Simulation summary

Q: What does r²SCAN+rVV10 give for a surface Rh atom (bonded to 9 Rh, and to S of the adsorbate; 0.1 Å above the adsorbate-free surface's top heavy atom) beside intact adsorbed SOCl2 on clean Rh(111) (coverage 1.01 per nm²) (remark: at best metastable, as a reacted form is lower)?
A: The length of the shortest rhodium–rhodium bond is 2.68 Å, the maximum Rh–Rh bond length is 2.76 Å and the r(Rh_surf–S_ads) is 2.11 Å.